Computed values

tetragonal Al₂Pd₅Y (I4/mmm) by r2SCAN meta-GGA -> net spin moment 0.00 μ_B/atom
Mn11As2O16 (C2/m) by r2SCAN+U -> net spin moment 0.17 μ_B/atom